Simulation summary

At the RPBE on rescaled r²SCAN geometries level, an isolated 1.87 nm thick (110) slab of osmium silicide OsSi [Pm-3m] (at 300 K, for charge transport in the [1-10] direction in a slab of 9 atomic planes) (remark: not checked against measurements) shows a ballistic conductance per unit width at E − EF = -0.2 eV of 15.2 G₀/nm, a ballistic conductance per unit width at E − EF = -0.1 eV of 13.5 G₀/nm, a ballistic conductance per unit width at E − EF = +0.1 eV of 10.0 G₀/nm and a ballistic conductance per unit width at E − EF = +0.2 eV of 9.39 G₀/nm. According to PBEsol + non-self-consistent spin-orbit coupling on rescaled r²SCAN geometries, an isolated 1.04 nm thick (0001) slab of intermetallic Pt2Al3 [P-3m1] (10-atomic-layer slab, both surfaces Al-terminated, unrelaxed spacing of 0.97 Å to the subsurface Pt layer, T = 300 K, transport along [11-20]) (remark: not checked against measurements) has a Sharvin conductance per unit width of 6.11 G₀/nm, a ballistic conductance per unit cross-sectional area of 0.456 ×10¹⁵ S/m², a ratio of ballistic conductance per cross-sectional area to that of the bulk of 0.955 and a conductivity ratio σ/σ_bulk assuming equal, constant relaxation times of 0.937.